{"formula": "Cu2O(100) representing native copper oxide (bridging OH density 5.6 nm⁻²) versus a-SiO2 (OH density 4.1 nm⁻²)", "case": "initial uptake of HfCl4 after the inhibitor butanethiol (100 Pa; a layer with a one-molecule gap in each cell wherever it stays), precursor at 10 Pa", "xc": "transition-state theory on rev-vdW-DF2//r2SCAN+rVV10 (no better than guessing on published processes)", "remark": "this method missed its lab check on sticking probabilities; first steps on ideal surfaces, not a film's selectivity; one patch of a glass that a learned potential made; the limits are for a further step that takes 1 s or no time; the slab has a lower form; this approach missed its lab check on selectivity", "lower limit of log10 of the uptake rate on oxidised Cu over that on SiO2 at 150 °C": -14.8, "lower limit of log10 of the uptake rate on oxidised Cu over that on SiO2 at 250 °C": -12.4, "upper limit of log10 of the uptake rate on oxidised Cu over that on SiO2 at 150 °C": -13.3, "upper limit of log10 of the uptake rate on oxidised Cu over that on SiO2 at 250 °C": -11.2}